Calculated properties

| formula | case | method | remark | mean electronic polarisability at zero frequency [Å^3] |
|---|---|---|---|---|
| gaseous Al(O2CH)2 | name: bis(formato)aluminium | ωB97M-V without VV10//ωB97X-D3(BJ) | not checked against measurements | 9.61 |
| gaseous MoCl3I | name: trichloroiodomolybdenum | ωB97M-V without VV10//ωB97X-D3(BJ) | not checked against measurements | 18.6 |